First-principles data

According to ωB97X-D3(BJ), the transition state of the gas-phase oxygen transfer MoI4 + N2O → MoOI4 + N2 (on the singlet potential energy surface) (remark: spin-contaminated) has an abs(ν_imag) of 1657 cm-1, a sum of Hirshfeld atomic charges Σq over the fragment from reactant 1 of 0.03 e and a magnitude of the net spin population on the first reactant's atoms of 0.33.
According to ωB97X-D3(BJ), the transition state of the gas-phase addition WOCl4 + H2 → WH(OH)Cl4 (singlet path) has an abs(ν_imag) of 1694 cm-1, a length of the extra tungsten-hydrogen bond connecting the two reaction partners of 1.90 Å, a W-H MBO (additional reactant–reactant bond) of 0.24 and a sum of Hirshfeld atomic charges Σq over the fragment from reactant 1 of -0.10 e.
According to ωB97X-D3(BJ), the gas-phase protonolysis TS for Pt(CH₂CHCH₂)₂ + CH₃OH → Pt(CH₂CHCH₂)(CH₃O) + CH₃CHCH₂ (on the singlet potential energy surface) has an abs(ν_imag) of 1258 cm-1 and a sum of Hirshfeld atomic charges Σq over the fragment from reactant 1 of 0.09 e.
At the ωB97X-D3(BJ) level, the gas-phase addition TS for MoOCl₃ + H₂O → Mo(OH)₂Cl₃ (on the doublet potential energy surface) shows an abs(ν_imag) of 1528 cm-1, a sum of Hirshfeld atomic charges Σq over the fragment from reactant 1 of 0.03 e and an integrated spin density on the atoms of reactant 1 of 0.96.
According to ωB97X-D3(BJ), the saddle point for the gas-phase ZrCl₄ + Si₂H₆ → ZrHCl₃ + SiH₃SiH₂Cl ligand-exchange reaction (on the singlet potential energy surface) has an abs(ν_imag) of 210 cm-1, a Zr–Si bond length for the shorter additional bond between the two reactants of 3.18 Å, a bond order (Mayer) of the shorter extra zirconium–silicon bond joining the two reactants of 0.21, a Zr–Si bond length for the longer additional bond between the two reactants of 3.34 Å, a Zr-Si Mayer bond index for the longer of the additional bonds between the reactant fragments of 0.12 and a length of the extra zirconium-hydrogen bond connecting the two reaction partners of 2.37 Å.
According to ωB97X-D3(BJ), the gas-phase protonolysis TS for RhCl(CO)₂ + H₂O₂ → Rh(OOH)(CO)₂ + HCl (on the singlet potential energy surface) has an abs(ν_imag) of 74 cm-1 and a sum of Hirshfeld atomic charges Σq over the fragment from reactant 1 of 0.11 e.
At the ωB97X-D3(BJ) level, the saddle point for the gas-phase SiH₃N(CH₃)₂ + AlCl₃ → SiH₂ClN(CH₃)₂ + AlHCl₂ ligand-exchange reaction (on the singlet potential energy surface) shows an abs(ν_imag) of 129 cm-1, a length of the extra silicon-aluminum bond connecting the two reaction partners of 2.87 Å, a Si-Al MBO (additional reactant–reactant bond) of 0.17 and a sum of Hirshfeld atomic charges Σq over the fragment from reactant 1 of 0.12 e.
According to ωB97X-D3(BJ), the transition state of the gas-phase oxidative addition Pt(PF3)3 + Si2H6 → Pt(SiH3)2(PF3)3 (singlet path) has an abs(ν_imag) of 164 cm-1 and a sum of Hirshfeld atomic charges Σq over the fragment from reactant 1 of 0.10 e.
According to ωB97X-D3(BJ), the transition state (WF₆ + Si(OCH₃)(OSiH₃)₃ → W(OSi(OSiH₃)₃)F₅ + CH₃F, gas phase) (singlet path; second reactant: a molecular model of a methoxy group; surface modeled: silica) has an abs(ν_imag) of 580 cm-1 and a sum of Hirshfeld atomic charges Σq over the fragment from reactant 1 of -0.17 e.
At the ωB97X-D3(BJ) level, the transition state of the gas-phase reaction HfCpCl3 + cyclo[CH2SiH2CH2SiH2] → Hf(CH2SiH2CH2SiH2(cyclo[CHCHCHCHCH]))Cl3 (singlet path; second reactant: a molecular model of a carbosilane ring of two Si; surface modeled: a low-k organosilicate) (remark: another of the model's groups binds in the highest saddle, which may lie too low) shows an abs(ν_imag) of 149 cm-1, a Hf–H bond length for the shorter additional bond between the two reactants of 2.15 Å, a bond order (Mayer) of the shorter extra hafnium–hydrogen bond joining the two reactants of 0.23, a Hf–H bond length for the longer additional bond between the two reactants of 2.27 Å, a Hf-H Mayer bond index for the longer of the additional bonds between the reactant fragments of 0.13 and a length of the extra hafnium-silicon bond connecting the two reaction partners of 2.82 Å.
According to ωB97X-D3(BJ), the transition state of the gas-phase oxidative addition Rh(Me-amd)(CO) + NH3 → RhH(Me-amd)(NH2)(CO) (singlet path; Me-amd: N,N'-dimethylacetamidinate) has an abs(ν_imag) of 860 cm-1 and a sum of Hirshfeld atomic charges Σq over the fragment from reactant 1 of 0.14 e.
According to ωB97X-D3(BJ), the saddle point for the gas-phase MoF₅ + BH₃ → MoHF₄ + BH₂F ligand-exchange reaction (doublet path, step 2 of 2) has an abs(ν_imag) of 82 cm-1, a sum of Hirshfeld atomic charges Σq over the fragment from reactant 1 of -0.09 e and an integrated spin density on the atoms of reactant 1 of 1.00.